Simulation summary

crystal  case  theory  remark  ionisation energy (from the bulk band edge, face with the higher vacuum level) [eV]  ionisation energy (from the bulk band edge, face with the lower vacuum level) [eV]
polar o-phase (Pca21) ZrO2 (010) film with 7 layers of metal ions and vacuum on both sides  polar axis c, bare  one-shot HSE06 on r2SCAN+rVV10 orbitals and geometries  this method missed its lab check; the k-mesh can miss a band edge  8.44  8.31